Crystal  Space group  System  Functional  Calculated absorption onset relative to the band gap [eV]  RI at 589 nm  Optical birefringence at 589 nm
As₃Ca₄Na  P1  gap: HSE06, wavelength: 589, thickness: 500  an independent-particle absorption spectrum (r2SCAN, shifted to HSE06's gap)  0.10  3.30  0.144